Computed values

r²SCAN predicts that the Ga₅P₂As₂Sb (100) surface in No. 5 (8.9 Å thin film) has a surface energy γ of 1.1 J m⁻². r²SCAN gives a neutral As vacancy (site 1 of 3) in Ga8As3Sb5 in P1 (32-atom cell) a N(E) within ~0.4 eV of E_F of 0.108 states/eV per atom. r²SCAN predicts that Ag₂CdGeTe₄ in No. 82 has an electron effective mass of 0.05 m₀. HSE06 predicts that CoPtNi₂ in No. 139 (remark: doubtful: the cell isn't fully relaxed) has a N(E) within ~0.4 eV of E_F of 0.487 states/eV per atom, a near-E_F spin polarization of -63.76 % and a highest spin moment of any atom of 2.142 μ_B. PBEsol gives Vac_Mg× in MgFe₃C in No. 221 (supercell size: 35 atoms) a N(E) within ~0.4 eV of E_F of 0.868 states/eV per atom, a near-E_F spin polarization of -54.44 %, a net spin magnetization integrated over the cell of 30.31 μ_B and a highest spin moment of any atom of 1.531 μ_B. r2SCAN+D3(BJ) gives a two-dimensional structure of WSTe in No. 44 (number of layers: 1) a hole effective mass (harmonic mean over directions) of 0.421 m₀. r2SCAN+rVV10 predicts that the (010) surface of AuCoS2 in P2/c (16.6 Å film) has an E_vac − E_F of 5.1 eV. HISS predicts that W₃MoSeTe₇ in No. 156 has a calculated largest energy gap near the Fermi level of 1.057 eV and a calculated gap between the highest occupied and lowest unoccupied levels of 1.057 eV. PBEsol gives Vac_Rh× (14-fold site) in Rh₃CoGa₄ in No. 123 (supercell size: 32 atoms) an average outward relaxation of the first-neighbor shell around the defect of -0.040 Å and a maximum change in position of a host atom of 0.090 Å. PBEsol gives La₂ScTiO₆ in No. 14 a V/N of 13 Å³/atom. MEAM (force field) predicts that Ti₂Pt₃ in No. 63 has a frequency of the lowest Γ-point optical mode (negative values denote imaginary frequencies) of 94.15 cm-1. r2SCAN+D3(BJ) gives a two-dimensional structure of CrS₂ in No. 160 (3L) an electron effective mass of 0.83 m₀. Stillinger-Weber (force field) predicts that Cd₂HgSe₂Te in No. 8 has a frequency of the lowest Γ-point optical mode (negative values denote imaginary frequencies) of 63.21 cm-1. r²SCAN predicts that L12 MnPt₃ in No. 221 has a net magnetization of 1.1 μB/atom. As measured, it has a saturation moment per atom of 1.01 μB (Cu3Au type, 0 K, ordered state). PET-OMat-S+D3(BJ) (machine-learned potential) predicts that the (101) surface of Li4SSe in P4/mmm (16.7 Å film) has a surface energy γ of 0.6 J m⁻². HSE06 gives P_As (site 2 of 2) in ordered InAs₀.₇₅Sb₀.₂₅ in No. 121 (substitution level 1/12) a calculated largest energy gap near the Fermi level of 0.293 eV and a calculated gap between the highest occupied and lowest unoccupied levels of 0.293 eV.